- tetragonal MnPt$_{14}$Pd [P4/mmm, no. 123], neutral vacant platinum site (site 4 of 5), 32-atom host supercell: DFT-r2SCAN (remark: doubtful) net spin moment of the cell 10.09 μB
- monoclinic ordered HgAl$_{0.5}$Ga$_{1.5}$Se$_{2}$ [Cm, no. 8]: DFT-HSE06 calculated band gap 1.90 eV
- rhombohedral ordered InAs$_{0.4}$Sb$_{0.6}$ [R-3m, no. 166]: DFT-r2SCAN calculated band gap 0.00 eV [experiment: InAs0.4Sb0.6 (alloy, F-43m): optical gap = 0.1 eV (298 K, approximate composition of gap minimum; may be raised by Moss-Burstein shift, optical absorption)]
- orthorhombic MnSeO$_{4}$ [Cmcm, no. 63]: BLYP+U net moment 0.83 μB per atom
- rhombohedral Sn$_{2}$In$_{3}$AuS$_{8}$ [R3m, no. 160], neutral vacant tin site (4-fold site), 28-atom host supercell: DFT-r2SCAN density of states within about 0.4 eV of the Fermi level 0.231 states/eV per atom
- trigonal Hf$_{3}$Zr$_{3}$VBi$_{2}$ [P31m, no. 157], zirconium-site tantalum, 1 in every 9 substituted: r²SCAN+SOC (remark: doubtful: it includes the strain energy of another functional's geometry) substitution energy 1.52 eV
- hexagonal MnBr$_{2}$ [P6$_{3}$mc, no. 186], neutral vacant manganese site, 24-atom cell, Br-rich growth conditions: MACE-MPA-0 (machine-learned potential) (remark: doubtful: it includes the strain energy of another functional's geometry) defect formation energy -1.14 eV
- cubic Cs$_{2}$KNiF$_{6}$ [Fm-3m, no. 225], cesium-site barium, 1 in every 8 substituted: DFT-r2SCAN (remark: doubtful) substitution energy -5.51 eV
- Sr5Mg [P-62m]: BLYP energy of formation -0.01 eV per atom
- triclinic MgTiO$_{3}$ [P-1, no. 2], (100) face, film thickness 15.1 Å: DFT-HSE06 mean distance to the nearest neighbour 1.834 Å, distance between the film's outermost nuclei 13.63 Å, shortest distance between two atoms 1.737 Å
- tetragonal CaPtSiGe$_{2}$ [I4mm, no. 107], (100) face, film thickness 8.7 Å: DFT-HSE06 work function 4.30 eV
- tetragonal Mo$_{2}$RuCu [P4mm, no. 99], (110) face, film thickness 6.7 Å: DFT-r2SCAN mean distance to the nearest neighbour 2.559 Å, distance between the film's outermost nuclei 4.753 Å, shortest distance between two atoms 2.518 Å
- hexagonal SrPt$_{3}$Si$_{2}$ [P6/mmm, no. 191], silicon-site indium, 1 in every 12 substituted: MACE-MPA-0 (machine-learned potential) substitution energy 0.22 eV
- Zr3Ga3Al, (100) film, about 10 Å thick (on the ordered crystal's own axes), with In for the outermost Al: DFT-r2SCAN work function 3.85 eV
- hexagonal TiFeAs [P-62m, no. 189]: PBEsol+DMFT largest lasting moment of a d shell in the paramagnet 0.514 μB, largest instantaneous moment of a d shell 1.792 μB, mass enhancement of the quasiparticles 1.525
- tetragonal Ta$_{2}$Ni$_{3}$ [P4/nmm, no. 129]: MACE-MPA-0 (machine-learned potential) (remark: without LO-TO splitting) top optical phonon 203 cm⁻¹
- Zr2NiCu [P21/m], (001) surface, 17.8 Å film: DFT-HSE06 work function 2.92 eV
- tetragonal ordered W$_{0.5}$Mo$_{0.5}$GeSi [P4/mmm, no. 123], neutral vacant molybdenum site, 24-atom simulation cell, with respect to the elemental phases: MACE-MPA-0 (machine-learned potential) defect formation energy 2.36 eV
- orthorhombic PdPt$_{3}$Ge$_{2}$ [Pmc2$_{1}$, no. 26]: DFT-PBEsol density of states within about 0.4 eV of the Fermi level 0.199 states/eV per atom
- hexagonal ZrRh$_{3}$Ge$_{2}$ [P6$_{3}$/mmc, no. 194], (10-10) face, film thickness 3.7 Å: DFT (LDA) work function 4.86 eV
- cubic Pd$_{3}$Sn$_{2}$S$_{2}$ [I2$_{1}$3, no. 199]: r²SCAN+D3(BJ) density of states within about 0.4 eV of the Fermi level 0.329 states/eV per atom
- trigonal Sc$_{6}$PtTe$_{2}$ [P31m, no. 157], neutral scandium self-interstitial, 27-atom simulation cell, with respect to the elemental phases: DFT-PBEsol defect formation energy 3.37 eV
- antiferrodistortive SrTiO$_{3}$, titanium-site calcium, 1 in every 8 substituted: DFT-HSE06 substitution energy 8.50 eV
- tetragonal Ni$_{2}$ZrGe$_{2}$ [I4/mmm, no. 139], (100) face, film thickness 5.7 Å: DFT-PBEsol density of states within about 0.2 eV of the Fermi level 0.773 states/eV per atom
- rhombohedral SrI$_{2}$ [R-3m, no. 166], nanosheet, 2 ML: r²SCAN+D4 calculated band gap 4.52 eV
- tetragonal PtS [P4$_{2}$/m, no. 84], platinum-site silver (site 2 of 3), 1 in every 16 substituted: PET-OMAD-S (machine-learned potential) substitution energy 0.89 eV
- Sc2InN3 [P4/nmm], (100) surface, 9.6 Å film: DFT-r2SCAN ionization potential 3.61 eV
- orthorhombic Zr$_{2}$CuGe$_{4}$ [Cmcm, no. 63], (001) face, film thickness 5.6 Å: DFT-r2SCAN work function 4.11 eV
- hexagonal YAgAl [P-62m, no. 189], (10-10) face, film thickness 18.6 Å: DFT-PBEsol surface energy 1.42 J/m²
- monoclinic ordered Hf$_{3.5}$Zr$_{0.5}$CN [C2, no. 5]: MACE-MPA-0 (machine-learned potential) shear modulus (Hill average) 87.21 GPa, Young's modulus (Hill average) 222.5 GPa, highest zone-centre vibration of the computed cell 545.6 cm⁻¹, energy of mixing from Zr4CN and Hf4CN in the I-4m2 structure -4.164 meV/atom, Poisson's ratio (Hill average) 0.276, longitudinal speed of sound in a polycrystal 4.835 km/s
- triclinic CdZn$_{5}$S$_{2}$Se$_{4}$ [P1, no. 1], selenium-site nitrogen (site 2 of 4), 1 in every 8 substituted: DFT-PBEsol substitution energy 2.80 eV
- orthorhombic SrCaMgPSb [Cmc2$_{1}$, no. 36], neutral vacant strontium site, 30-atom simulation cell, with respect to the elemental phases: LAK (remark: doubtful: it includes the strain energy of another functional's geometry) defect formation energy 4.38 eV